Simulation summary

With revPBE0, we obtain for trigonal HfZr3SSe7 (P3m1) a calculated band gap of 1.7 eV.
With MACE-MPA-0 (machine-learned potential), we obtain for rhombohedral Sn2GaO (R3m) a formation energy of -0.5 eV/atom.